Simulation summary

the gas-phase dissociative electron attachment e⁻ + BCl2(NEt2) → BCl(NEt2)⁻ + Cl by r2SCAN-D4//ωB97X-D3(BJ) (remark: not checked against measurements) => thermochemical threshold energy at 0 K 4.66 eV
O vacancy (V_O) in an MIM stack of amorphous Al2O3 with W(110) electrodes, 1.4 Å from the outermost electrode layer at interface 1, site with 1 Al + 3 W nearest neighbours, areal density 8.8×10¹³ cm⁻² by DFT-r2SCAN (remark: one site in one model; another form of the defect shifts it differently; only its sign was checked against measurements) => shift of the electron barrier (positive if the effective work function rises) -0.34 eV
a-InZnO (In:Zn = 2:1), In atom (bonded to 5 O; to 6 O without the defect; 2.18 Å from the defect) at an O vacancy (charge +2; the missing O was bonded to 3 In and 1 Zn; nearest metals In at 2.1 Å, In at 2.2 Å, Zn at 2.3 Å, In at 2.7 Å and Zn at 3.2 Å) by HSE06 on r2SCAN geometries (remark: such values missed their lab check, which had only other elements; a learned potential made the glass; includes a lasting rearrangement of the glass) => quadrupole coupling C_Q of ¹¹⁵In 253 MHz
interstitial O at the Σ3 (111)[1-10] symmetric tilt grain boundary in IrAl with the CsCl structure, 0.62 nm² per solute atom by RPBE (remark: not checked against measurements; the fracture surfaces are metastable) => Rice-Wang change in the work of separation per solute atom (negative if embrittling) (solute at its most stable site on either fracture surface) -1.21 eV
oxidation of the Al–Sb bond in the AlSb cluster model Al(OH)2(H2O)-SbH2 by H2O2 in aqueous solution, microsolvated by 3 additional H2O, etchant at 1 M, multistep oxidative route, not the lowest identified by ωB97M-V/C-PCM//B3LYP-D4 (remark: this method missed its lab check; the metal has fewer neighbors than in many solids, so may react far more easily than its film; the metal may hold too few waters; ωB97M-V's barriers on metals are below measured ones) => Gibbs energy barrier at 25 °C (largest rise from the reactants or any minimum reached first) 63.7 kJ/mol
O(2×1)/Mo(110) with threefold-hollow adsorption at θ_O = 0.5, C atom (bonded to O and Ru, and to 2 Mo of the surface) of intact adsorbed tricarbonyl(1,3-cyclohexadiene)ruthenium, adsorption density 0.89 nm⁻² by RPBE ΔSCF on r2SCAN+rVV10 geometries (remark: not checked against measurements; at best metastable, as a reacted form is lower) => core-level C 1s binding-energy shift (relative to C bonded to O and Ru in gaseous Ru(chd)(CO)3, after adding the adsorbate-free surface's work function) -2.50 eV
cubic aluminum (Fm-3m), unsupported nanowire of diameter 0.59 nm with its axis along [111], made, 12 atoms per unit cell by RPBE on rescaled r2SCAN geometries (remark: not checked against measurements; partly reconstructed from the ideal cut) => excess energy over the bulk crystal (0 K) 0.633 eV/atom, excess energy per nominal surface area (0 K) 0.91 J/m²
S at the (10-11)[1-210] symmetric tilt grain boundary in hcp Ru, substituting for Ru, 7.6 solute atoms per nm² by r2SCAN + Landauer transport (remark: this method missed its lab check on pure metals' clean boundaries; the solute changed the boundary's structure; may not be converged) => specific resistance added to the clean boundary's 0.512 fΩ m², specific resistance 0.796 fΩ m², mean electron reflection probability 56.4 %, Landauer conductance per area 0.7083 ×10¹⁵ S/m²
the reaction CH2NH* → CH2N* + H* on Hf/N-terminated HfN(100) by rev-vdW-DF2 (remark: this method missed its lab check; the program warned about an electronic state) => activation barrier from the adsorbed reactant 1.52 eV, energy of the transition state relative to the gas-phase reactant -0.46 eV
wurtzite ZnO (P63mc), In on Zn's site next to Mg on Zn's site, charge +1, atom: O with 1 Mg at 1.99 Å, 2 Zn at 2.01 Å and 1 In at 2.06 Å, 2.0 Å from the defect by r2SCAN ΔSCF (remark: such values missed their lab check) => core-level O 1s binding-energy shift (relative to the perfect crystal) 0.78 eV, initial-state part of the O 1s shift (relative to the perfect crystal) 0.70 eV, final-state (screening) part of the O 1s shift (relative to the perfect crystal) 0.08 eV
orthorhombic Hf0.5Zr0.5O2(100)/amorphous SiO2 stack, O atom (bonded to 2 Hf at 2.11 to 2.27 Å and 2 Zr at 2.15 to 2.22 Å; 2.5 Å from the defect's centre; 5.0 Å into the orthorhombic Hf0.5Zr0.5O2 from the interface) at an O vacancy (charge 0; 5.7 Å into the orthorhombic Hf0.5Zr0.5O2 from the interface) in a stack by r2SCAN ΔSCF on HSE06 geometries (remark: atoms' shifts narrowly missed their lab check; one small model of the interface; the alloy is an ordered stand-in) => core-level O 1s binding-energy shift (relative to the same atom without the defect) 0.05 eV
N at the Rh(111)/TaN(0001) coincidence interface with Ta-terminated WC-type TaN, areal solute density 1/1.00 nm⁻², commensurate 16:13 surface cells, θ = 13.9°, ε(TaN) = 1.5%, 1.5% by DFT-r2SCAN (remark: this method missed its lab check; an idealized interface, with no sites tried inside the TaN; the host has moments that may be an artifact; the conductor would break within itself first) => Rice-Wang change in the work of separation per solute atom (negative if embrittling) (solute on the Rh fracture surface) 0.10 eV, change in the work of separation per area (solute on the Rh fracture surface) 0.02 J/m²
amorphous HfO2 film surface with an areal OH density of 6.7/nm², reaction O-H* + HfI4 → O-HfI3* + HI at a full inhibitor layer of (dimethylamino)trimethylsilane (bound by SiMe3(NMe2) + H* → SiC3H9* + C2H7N; 2.5 per nm²), less one molecule per cell,, 1.19 nm² slab cell, gas phase at 10 Pa by transition-state theory on rev-vdW-DF2//r2SCAN+rVV10 (remark: not checked against measurements; a higher saddle may lie on the way; a lower path may exist; from a constrained structure, not a true saddle; one patch of a glass that a learned potential made; the rate leaves out the wait in a deeper state, so may be far too fast; the top may be a constrained point on the way into the layer; with estimated vibrations) => Arrhenius activation energy of the reaction from the adsorbed state (250 °C) 0.67 eV, log10 of the rate constant of the reaction from the adsorbed state in s⁻¹ (250 °C) 7.0, log10 of the reverse rate constant in s⁻¹ (250 °C) -0.8, log10 of the reaction probability per collision (250 °C) -3.6
gas-phase reaction Ti(OMe)4(NH2Me) → Ti(OMe)4 + MeNH2 by a collision-limit estimate on ωB97M(2)//PBE0-D3(BJ) (remark: not checked against measurements; at the collision or kT/h limit) => log10 of an upper bound on the high-pressure rate constant in s⁻¹ (300 °C) 13.1
Ta((CH3)3CNH2)N adsorbed on N-terminated ε-TaN(10-11) by rev-vdW-DF2 => net Bader charge on the adsorbate -0.36 e, work function change on adsorption (one adsorbate per 1.12 nm²) -1.03 eV, highest harmonic wavenumber of the adsorbate 3319 cm-1
clean C54-TiSi2(001) surface, MoCl5 adsorbed on a full inhibitor layer of acetylacetone (enol) (bound by Hacac → C5H7O2* + H*; 2.6 per nm²), less one molecule per cell,, 1.57 nm² of surface per supercell by r2SCAN+rVV10 (remark: the slab has a lower form) => shortest distance from the molecule's Cl to the surface's Ti 2.37 Å, shortest distance from the molecule's Mo to the surface's Si 2.53 Å, height of the precursor's Mo above the undisturbed layer's top heavy atom -1.7 Å, net Bader charge of the adsorbed molecule -1.84 e
amorphous Ta2O5 with 4.7 OH per nm², carrying the product of O-H* + Ru(tmm)(CO)3 → O-Ru(CO)3(tmm·H)*, H2 adsorbed, 1.27 nm² cell by rev-vdW-DF2//r2SCAN+rVV10 (remark: not checked against measurements; one patch of a glass that a learned potential made; the slab has a lower form) => molecular adsorption energy (negative if bound) -0.26 eV
clean (001) surface of silicon with 2×1 periodicity, neutral Al atom on Si's site, slab model with a 2.36 nm² lateral cell by r2SCAN+rVV10 (remark: includes a rearrangement of the surface) => mean length of the Al atom's bonds to the host (in the third atomic layer (under a dimer row)) 2.65 Å, mean length of the Al atom's bonds to the host (in the fourth atomic layer (under a dimer row)) 2.49 Å
(In, Ta) co-doped anatase TiO2 (2 In_Ti + 2 Ta_Ti in 8 f.u.), minimum-energy configuration among those examined, no residual stress, sp. gr. P-1, anatase parent-cell axes (a ≤ b) by PBEsol on r2SCAN+rVV10 geometries (remark: not checked against measurements) => mean Born effective charge of Ti along a 6.33 e, mean Born effective charge of Ti along b 6.17 e, mean Born effective charge of Ti along c 4.96 e, mean Born effective charge of In along a 3.70 e, mean Born effective charge of In along b 3.89 e, mean Born effective charge of In along c 3.93 e
amorphous In-Ga-Zn-O (In:Ga:Zn = 1:4:1), Ga atom (bonded to 4 O; 3.87 Å from the defect) at an O vacancy holding one H (charge +1; as H on metal; the missing O was bonded to 1 In and 2 Ga; nearest metals Zn at 2.0 Å, In at 2.3 Å, Ga at 2.7 Å, Ga at 3.1 Å and Ga at 3.4 Å) by DFT-r2SCAN (remark: not checked against measurements; a learned potential made the glass; includes a lasting rearrangement of the glass; without the cell's charged background, about 0.2 eV higher per unit of positive charge; with the core hole its sign may differ) => initial-state Ga 1s binding-energy shift (relative to its element's mean in the defect-free film) 0.31 eV, initial-state Ga 1s binding-energy shift (relative to the same atom without the defect) 0.16 eV
individual Rh atom on an uncovered TiC(100) substrate by r2SCAN+rVV10 => distance to the nearest C atom (at its lowest site) 2.09 Å, height above the clean surface's outermost atom (at its lowest site) 1.61 Å, Bader charge (at its lowest site) -0.06 e, magnitude of its Hirshfeld spin moment (at its lowest site) 0.00 μB
amorphous AlF3, reaction Al* + 3 F* + 3 Zn(C2H5)2(g) → Al vacancy + Al(C2H5)3(g) + 3 ZnF(C2H5)(g) at a top Al atom (originally bonded to 5 F), 1.39 nm² cell by HSE06-D3(BJ)//r2SCAN+rVV10 (remark: r2SCAN+rVV10 missed its lab check on which materials etch; one site of one small amorphous model) => overall reaction energy per atom removed 6.15 eV
an O vacancy with added S near the interface of SiO2 on Si3N4, 0.2 Å into the amorphous Si3N4 from interface 1 by DFT-r2SCAN (remark: one site in one model; not checked against measurements) => binding energy (positive if bound) relative to a free S atom (charge 0 before and after) 4.40 eV, binding energy (positive if bound) relative to a free S atom (Fermi level at the VBM of amorphous Si3N4) 4.40 eV, binding energy (positive if bound) relative to a free S atom (Fermi level at mid-gap of amorphous Si3N4) 4.40 eV
gas-phase dissociation AlH(SiMe3)⁻ → Al(SiMe3)⁻ + H by ωB97M-V//ωB97X-D3(BJ) (remark: not checked against measurements) => dissociation energy at 0 K 3.04 eV
CoCp(CO)2 adsorbed on bare Ir(111), coverage 0.98 per nm², intact by r2SCAN+rVV10 (remark: partly dissociated, with a bond stretched by over 18%; at best metastable, as a reacted form is lower in r2SCAN+rVV10) => deformation energy of the surface 0.43 eV, deformation energy of the adsorbate 3.35 eV, interaction energy of the deformed adsorbate and surface -6.68 eV, nonlocal dispersion term of the adsorption energy -0.92 eV
isolated system of one neutral sodium atom and one neutral cobalt atom, lowest-lying state found, taken as positive with the positive pole at Co by scalar-relativistic r2SCAN => dipole moment (1 Å apart) -3.03 D, dipole moment (1.1 Å apart) -2.94 D, dipole moment (1.2 Å apart) -2.77 D, dipole moment (1.3 Å apart) -3.54 D, dipole moment (1.4 Å apart) -3.55 D, dipole moment (1.5 Å apart) -3.50 D
one O atom filling a monovacancy 4.6 Å beneath the Pt(111) surface, oxygen relaxes away from the ideal site by BEEF-vdW on rescaled rev-vdW-DF2 geometries (remark: the same calculation in rev-vdW-DF2 missed its lab check on pure metals) => substitution energy (O taken from gaseous H2O minus H2, Pt returned to solid Pt) 3.45 eV
a shorted capacitor of wurtzite Al0.67Sc0.33N (0001) between Ti-ended TiN(111) electrodes, 8 cation planes thick, ordered alloy with zigzag chains of the rarer cation, at -1% biaxial strain, rock-salt TiN strained to fit the film, abrupt single-domain model by r2SCAN+rVV10 (remark: not checked against measurements; the electrode is strained by up to 6.5%) => out-of-plane polarization in the film's middle as a share of the bulk's 105 %
the gas-phase reaction V(NEtMe)4 + HF → VF(NEtMe)3 + HNEtMe by PBE0-D3(BJ) => magnitude of the transition state's imaginary frequency 170 cm-1, F-H distance in the transition state (breaking bond) 1.254 Å, V-N distance in the transition state (breaking bond) 2.034 Å, N-H distance in the transition state (forming bond) 1.162 Å, V-F distance in the transition state (forming bond) 2.860 Å
gas-phase reaction ScCl2(NiPr2) → ScCl2 + NiPr2 by PBE0-D3(BJ) (remark: not checked against measurements) => bond dissociation enthalpy at 298 K 373.7 kJ/mol, reaction entropy at 298 K and 1 bar 183 J/(mol K)
P substituting for W at the coincidence interface of tetragonal WSi2(110) with Si-terminated 3C-SiC(111), one solute atom per 0.71 nm², matched at 4:9 surface cells, rotated by 0.2°, SiC strained by -1.7% and -2.5% by RPBE (remark: the same calculation in r2SCAN missed its lab check; an idealized interface, with no sites tried inside the SiC) => Rice-Wang change in the work of separation per solute atom (negative if embrittling) (solute on the WSi2 fracture surface) -1.43 eV
a shorted capacitor of polar (Pca21) Hf0.5Zr0.5O2 (111) between Ru(0001) electrodes, 6 cation planes thick, ordered alloy, hcp Ru strained to fit the film, abrupt single-domain model, polarization counted from cubic fluorite, polarized from bottom to top, with one O vacancy just above cation plane 1 from the bottom (by its place in the cubic fluorite), on a site that is fourfold in the bulk, one per 45 Å², neutral cell, planes counted from the interface that the polarization points away from by r2SCAN+rVV10 (remark: not checked against measurements) => density of states at the Fermi level in cation plane 1 0.11 per eV per cation, density of states at the Fermi level in cation plane 2 0.0060 per eV per cation, density of states at the Fermi level in cation plane 3 0.00035 per eV per cation, density of states at the Fermi level in cation plane 4 0.00038 per eV per cation, density of states at the Fermi level in cation plane 5 0.0069 per eV per cation, density of states at the Fermi level in cation plane 6 0.13 per eV per cation